Computed values

r²SCAN+U+rVV10 run on PbCd2MnCl8 (space group P2/m) finished: density of states effective mass for electrons = 0.78 m_0, Nc at 300 K = 1.7e+19 cm⁻³, energy separation to the next conduction band of the same spin = 0.52 eV, hole eff. mass = 1.3 m_0, density of states effective mass of holes = 2.3 m_0, valence band effective density of states Nv at 300 K = 8.9e+19 cm⁻³
r²SCAN+rVV10 run on C₁₂H₁₅ClN₄O₇ (space group P1̄) finished: conduction-band effective mass along the [101] axis = 2.6 m_0, effective electron mass at 22° to the [101̄] direction = 20 m_0
r²SCAN+rVV10 run on NaLiGeBr₄ (space group Imma) finished: calculated electronic band gap = 2.9 eV
DFT-r2SCAN run on MgInGaO₄ (space group Imma) finished: electric field gradient Vzz at Mg = 0.77 ×10²¹ V/m², EFG asymmetry parameter η at the Mg site = 0.30, absolute value of eQV_zz/h at the magnesium nucleus = 3.69 MHz, highest Mg NQR frequency = 1.09 MHz, electric field gradient Vzz at In = -2.84 ×10²¹ V/m², EFG asymmetry parameter η at the In site = 0.98
DFT-r2SCAN run on Pd2SnGe (space group Pmn21) finished: interband contribution to ε2 at 0.5 eV = 39, interband contribution to ε2 at 0.75 eV = 26, interband contribution to ε2 at 1 eV = 32, interband contribution to ε2 at 1.25 eV = 32, interband contribution to ε2 at 1.5 eV = 28, interband contribution to ε2 at 2 eV = 26
r²SCAN+rVV10 run on BaAm₂S₄ (space group Pnma) finished: Am-projected spin moment magnitude from a calculation with spin-orbit coupling = 5.64 μ_B, net spin magnetisation including spin-orbit coupling = 11.69 μB per formula unit
r²SCAN+U run on Tl₂CeInCl₆ (space group P2₁/c) finished: average Tl Bader charge = 0.77 e, average Ce Bader charge = 2.09 e, average In Bader charge = 0.82 e, average Cl Bader charge = -0.74 e
DFT-r2SCAN run on Zr₂Ni₂Pd (space group P4/mbm) finished: average Zr Bader charge = 1.59 e, average Ni Bader charge = -1.10 e, average Pd Bader charge = -0.98 e
DFT-HSE06 run on MgCdGeCl₆ (space group P4₂nm) finished: calculated Eg^dir = 4.29 eV, calculated SOC-corrected band gap = 4.23 eV
DFT-r2SCAN run on Ca₃Pd₉AuB₂ (space group P3̄m1) finished: calculated SOC-corrected band gap = 0.00 eV
DFT-r2SCAN run on Ba₆Rh₂Au (space group C2/m) finished: Fermi-level DOS including spin-orbit effects = 0.74 per eV per atom
DFT-r2SCAN run on Ru2RhGa3 (space group P4/mmm) finished: partial DOS of Ru 4d states at EF per eV and Ru atom = 1.35, partial DOS of Rh 4d states at EF per eV and Rh atom = 0.41, partial DOS of Ga 4s states at EF per eV and Ga atom = 0.016, partial DOS of Ga 4p states at EF per eV and Ga atom = 0.11
DFT-r2SCAN run on Ta₂Mn₅AlB₂ (space group P4/mbm) finished: E_f = -0.3 eV/atom
DFT-r2SCAN run on Cu₂Au₄Ga (space group I4/mmm) finished: E_f = -0.1 eV/atom
DFT-r2SCAN run on Sr₂CmOsO₆ (space group P2₁/c) finished: O 2p orbital occupancy per atom = 5.0, centroid of the occupied O 2p PDOS (E_VBM = 0) = -3.56 eV
r²SCAN+rVV10 shifted to the HSE06 gap run on Ba3LaScS6 (space group R-3c) finished: n⊥c (λ = 589 nm) = 2.42, refractive index n in the crystallographic c direction at λ = 589 nm = 2.56